According to r2SCAN, Sn2CN4 in Aea2 (+2.4% uniaxial strain along [001], other dimensions held) has an E$_{strain}$ of 3.018 meV/atom and a uniaxial normal stress (compression negative) of 2.135 GPa.

According to GFN1-xTB (tight binding), Ga$_{4}$InBP$_{6}$ in P3m1, #156 has a second-order elastic constant C$_{44}$ of 34.03 GPa, a Poisson's ratio from the Hill-averaged bulk and shear moduli of 0.304, a hardness (Vickers, empirical estimate) of 5.388 GPa, a longitudinal acoustic velocity (polycrystalline average) of 5.733 km s⁻¹, a transverse sound velocity v$_{t}$ of the polycrystalline aggregate of 3.043 km s⁻¹ and a Debye characteristic temperature from elastic data of 365.8 K.

At the r2SCAN level, CrFe4Co in F-43m (remark: without LO-TO splitting) shows a highest phonon wavenumber at q = 0 (without LO–TO splitting) of 460 cm⁻¹.

According to r2SCAN, V$_{10}$TaZr in C2/m, #12 has a mean Ta-site bond distance (CN = 14) of 2.875 Å.